First-principles data

crystal, space group, system, theory, remark, result
AlBr* on Al-terminated Al₃Ta(110), -, -, detailed balance with unit sticking on RPBE//rev-vdW-DF2, "the same calculation in rev-vdW-DF2 missed its lab check on binding energies; the surface itself rearranges; some starts fell apart, so it may be short-lived", log10 of the desorption rate constant in s⁻¹ at 200 °C 4.7; log10 of the desorption rate constant in s⁻¹ at 300 °C 6.7; log10 of the desorption rate constant in s⁻¹ at 400 °C 8.0
IrBaP, P2₁3, r2SCAN structure, HSE06 hybrid DFT, -, ρ₀λ product (constant mean free path approximation) 38.9 ×10⁻¹⁶ Ω m²
AlAs, F4̄3m, "Shockley partial of 90° character, Burgers vector 1/6⟨112⟩, line along ⟨110⟩, glide plane (111), core structure: glide set, with the double-period reconstruction, dipole array with cores 20 Å apart", r2SCAN meta-GGA, the same calculation in HSE06 missed its lab check, "highest occupied level relative to the bulk VBM, over both cores (bulk band gap 1.81 eV) 0.78 eV; lowest unoccupied state above the bulk valence band maximum, over both dislocation cores, for a bulk band gap of 1.81 eV 1.29 eV"
GaN (wurtzite), -, (0001) film at -2% biaxial strain, r2SCAN meta-GGA, not checked against measurements, static k value perpendicular to the c-axis at fixed strain 9.09; static k value along c at fixed strain 10.40
gaseous OsH2, -, name: osmium dihydride, CCSD(T)//ωB97X-D3(BJ), not checked against measurements, vertical ionisation energy (VIE) 8.29 eV; IP_ad 8.30 eV; adiabatic electron affinity 1.43 eV; vertical detachment energy of the anion 2.11 eV
"NF₃/amorphous SiO₂ adsorption system, dried surface with strained, exposed silicon and 1.4 free OH per nm²", -, "coverage 0.69 per nm², intact", r²SCAN+rVV10, "one small patch, and a learned potential made the glass; the surface is metastable, as it has a lower form; at best metastable, as a reacted form is lower in r2SCAN+rVV10", closest nonbonded contact between adsorbate N and surface Si 3.16 Å; maximum change in F–N bond length upon adsorption -0.005 Å
gas-phase dissociative ionization e⁻ + RhCp(CNMe) → RhCp + CNMe⁺ + 2 e⁻, -, CNMe: methyl isocyanide, r²SCAN-D4//ωB97X-D3(BJ), not checked against measurements; a ground state's spin is unsure, "Eth (thermochemical, 0 K) 13.34 eV"
Si₂₈B₆P₄O₇₅ model of BPSG with three B and two P for every 14 Si, -, "reaction B-O + HF → B-F + H-O of one molecule with one B-O bond, at one 1.35 Å bond picked as typical, with the attacked B bonded to 3 O, and the leaving O to 1 B and 1 Si at an angle of 142° to the bond", PBE0-D3(BJ) on r²SCAN+rVV10 geometries, the glass is a bond-switching model, "theoretical Eg (Γ point, unreacted cell without the molecule) 7.81 eV; theoretical cell bandgap at the Γ point with the molecule adjacent, prior to reaction 7.79 eV; theoretical supercell band gap at Γ in the product state 7.72 eV"
one Ga dopant at a first-layer Pd lattice site of the Pd(100) slab, -, -, r²SCAN+rVV10 on rescaled rev-vdW-DF2 geometries, the same calculation in rev-vdW-DF2 missed its lab check on pure metals, "E_subst for Ga replacing Pd, with μ(Ga) = E(GaH₃, gas) − (3/2)E(H₂, gas) and μ(Pd) = E(solid Pd) per atom -3.71 eV; segregation energy E_seg with respect to the same type of site at a depth of 3.9 Å (negative if this site is favoured) 0.06 eV"
monoclinic ZrO2, P21/c, "Ge on Zr's site, charge -1, spin 1/2, about C1 symmetry", DD-PBE0 on HSE06 geometries, this charge is never the stable one, total germanium spin population 0.48 electrons; total oxygen spin population 0.47 electrons; total zirconium spin population 0.05 electrons
amorphous gallium-zinc oxide (5:1 Ga:Zn), -, "O atom (bonded to 3 Ga; 3.95 Å from the defect) at an O vacancy (charge +2; the missing O was bonded to 2 Ga and 2 Zn; nearest metals Ga at 2.2 Å, Ga at 2.4 Å, Zn at 2.5 Å, Zn at 2.7 Å and Ga at 3.0 Å)", HSE06 on r²SCAN geometries, such values missed their lab check; a learned potential made the glass; includes a lasting rearrangement of the glass, ¹⁷O quadrupole coupling constant (C_Q) 5.08 MHz
AlNi, Pm3̄m, "S interstitial defect, another low site, S next to 4 Ni and 2 Al, 1.51 Å from the nearest ideal Al site", PBEsol on rescaled r²SCAN geometries, not checked against measurements, ΔE without ZPE vs. the lowest-energy r2SCAN site (S next to 4 Ni and 2 Al) 0.02 eV
beta-Si3N4, P63/m, "Cr on Si's site, charge -1, spin 3/2, about Cs symmetry, nucleus: Cr with 4 N at 1.89 to 1.91 Å, part of the defect and with the most spin", HSE06 hybrid DFT, "not checked against measurements; the sign means little, as η is near 1", ⁵³Cr quadrupole coupling constant 32.3 MHz; quadrupolar asymmetry parameter ηQ 0.93
Σ11 (332)[1-10] symmetric tilt grain boundary in L12 Al3Sc, -, -, GGA-PBEsol, not checked against measurements; a lower structure may exist; may depend on the cell's size, work of separation (W_sep) 2.18 J/m^2
dissociation of adsorbed CH₃CH(CH₃)NCCH₂ into CH₃C(CH₃)NCCH₂* and H* on Si-terminated CoSi₂(111), -, -, optB88-vdW//rev-vdW-DF2, not checked against measurements, ΔrE for separately adsorbed species 0.66 eV
amorphous indium gallium zinc oxide with an atomic ratio of In:Ga:Zn = 1:3:2, -, "O atom (bonded to 1 Ga and 2 Zn; 3.56 Å from the defect) at an O vacancy holding one H (charge -1; as H on metal; the missing O was bonded to 1 In and 2 Ga; nearest metals Ga at 1.5 Å, Ga at 1.7 Å, In at 2.7 Å, Zn at 3.1 Å and In at 3.5 Å)", r2SCAN meta-GGA, "not checked against measurements; a learned potential made the glass; metals trap two of the electrons, and in HSE06 such forms are almost never as stable as charge +1; without the cell's charged background, about 0.2 eV higher per unit of positive charge; with the core hole its sign may differ", "initial-state O 1s core-level shift (CLS) from the mean O binding energy in the defect-free film -0.29 eV; ΔEB(O 1s, initial state) with respect to the same site in the defect-free cell 0.08 eV"
hydroxyl-terminated beta-Ga₂O₃ (010) surface carrying 5.8 OH/nm² at terminal sites and 5.8 OH/nm² at bridging sites, -, "Hf atom (in C9H24HfN3; bonded to 3 N, and to 3 O of the surface) of the adsorbed product of the step O-H* + Hf(NEtMe)4 → O-Hf(NEtMe)3* + HNEtMe, coverage 0.73 per nm²", PBEsol ΔSCF on r²SCAN+rVV10 geometries, "its lab check passed, but had no case like this; its calibration, in a metal, may not carry over; the product may have lower forms; less sure for a transition metal in a compound", "Hf 4f7/2 binding energy (referenced to the vacuum level of the adsorbate-free surface, calibrated to one measured line) 19.65 eV"
bare W(110), -, "HfCl4 adsorbed on a full inhibitor layer of dichlorodimethylsilane (bound by SiMe2Cl2 → SiC2H6* + 2 Cl*; 2.0 per nm²), less one molecule per cell,, 1.48 nm² cell, gas at 10 Pa", transition-state theory on r²SCAN+rVV10, "not checked against measurements; the inhibitors move aside, over an unknown barrier; with estimated vibrations", "log10 θ_mol,eq (fractional, non-reactive) at 250 °C 0.0"
isolated neutral Rb–Tl atom pair, -, "lowest electronic state found, relative to the separate atoms", scalar-relativistic r²SCAN, "not checked against measurements; lacks spin-orbit coupling, which matters here", pair potential V(r) at r = 1.1 Å 175.1 eV; pair potential V(r) at r = 1.2 Å 116.7 eV; pair potential V(r) at r = 1.3 Å 79.28 eV; pair potential V(r) at r = 1.4 Å 54.64 eV; pair potential V(r) at r = 1.5 Å 38.07 eV; pair potential V(r) at r = 1.6 Å 26.77 eV
reaction Ru(CH2CHCHCH2)(PhEt)* + O* → Ru(CH2CHCHCH2)* + cyclo[C(CH2CH3)CH(O)CHCHCHCH]* on Ru(10-15), -, PhEt: ethylbenzene, rev-vdW-DF2, "this method missed its lab check; the path may rise further; a much lower path may exist; only an estimate, as no saddle converged", ΔE‡ from the separately adsorbed reactants 3.12 eV
isolated neutral He–S atom pair, -, "lowest electronic state found, spin-unrestricted", scalar-relativistic r²SCAN, -, net number of unpaired electrons at 2 Å 2; net number of unpaired electrons at 2.2 Å 2; net number of unpaired electrons at 2.4 Å 2; net number of unpaired electrons at 2.6 Å 2; net number of unpaired electrons at 2.8 Å 2
the gas-phase dissociative electron attachment e⁻ + GeMeBr2 → GeBr2 + CH3⁻, -, -, B2GP-PLYP-D3(BJ)//ωB97X-D3(BJ), not checked against measurements, "Eth (thermochemical, 0 K) 1.34 eV"
CaAu5, F-43m, r2SCAN structure, r2SCAN meta-GGA, -, vF (Fermi-surface average) 8.29 ×10⁵ m/s
the second transition state in the aqueous cleavage of the Si-O bond of Si(OH)3-OB(OH)2 (a cluster model of borosilicate glass) by water (helped by H3PO4), -, "3 further explicit waters, etchant at 1 mol/L, associative path; at this point: 2 H transfers", ωB97M-V/SMD//B3LYP-D4, -, Wiberg bond index of the Si–O bond to the leaving group 0.47; IAO net charge q(Si) of the central atom 1.87 e; leaving O atom charge (IAO) -0.83 e
IrH dissociation step (IrH* → Ir* + H*) on IrSi(011) with Si termination in the b < a < c setting, -, -, optB88-vdW//rev-vdW-DF2, this method puts whole depositions too far uphill, ΔrE for separately adsorbed species 0.22 eV
TaSi2, P6222, "Na on Ta's site, rich limits set by the pure elements or spontaneous vacancies, ignoring other compounds", optB86b-vdW on r²SCAN geometries, not checked against measurements, "defect formation energy of dissolved Na, Ta-rich chemical potentials, bulk Na reference 3.58 eV; defect formation energy of dissolved Na, Si-rich chemical potentials, bulk Na reference 2.22 eV"
gaseous Cu(iPrCp), -, -, ωB97M-V//PBE0-D3(BJ), -, ground-state multiplicity 1
BN, F-43m, "Be on B's site, charge -1, no free-carrier scattering, 1e20 defects/cm³", HSE06 (partly with r²SCAN force constants) + T-matrix and Boltzmann transport, the same calculation in r2SCAN missed its lab check on dopants that give free carriers; the defect's scattering is probably a little low, relative reduction in κph (300 K) 14 %; extra thermal resistivity at T = 300 K 0.18 m K/kW
planar-constrained hexagonal h-AlN with 4.17% of the cations replaced by Zn and 4.17% by Ti, -, "stress-free, one quasi-random Al44Zn2Ti2N48 cell", HSE06 on r²SCAN+rVV10 geometries, not checked against measurements, relative energy (wurtzite phase = 0) 198.6 meV per formula unit
gas-phase dissociation AlCl2(OPh)⁺ → AlCl(OPh)⁺ + Cl, -, -, ωB97M-V//ωB97X-D3(BJ), not checked against measurements, energy change on dissociation at 0 K 4.16 eV
bare a-Al₂O₃, -, "Hf atom (bonded to 4 Cl, and to 2 O of the surface) of intact adsorbed HfCl4, coverage 0.90 per nm²", r²SCAN ΔSCF on r²SCAN+rVV10 geometries, "not checked against measurements; one small patch, and a learned potential made the glass; at best metastable, as a reacted form is lower; less sure for a transition metal in a compound", "Hf 4f7/2 XPS peak shift in binding energy, referenced to Hf with 4 bonded Cl neighbours in HfCl₄ vapour -1.02 eV; initial-state Hf 4f7/2 chemical shift referenced to Hf bonded to 4 Cl atoms in the free HfCl₄ molecule -0.07 eV; core-hole screening part of the Hf 4f7/2 CLS relative to Hf coordinated to 4 Cl in an isolated HfCl₄ molecule -0.95 eV"
gaseous SiF2I, -, name: difluoroiodosilyl radical, CCSD(T)//ωB97X-D3(BJ), -, IP_ad 8.07 eV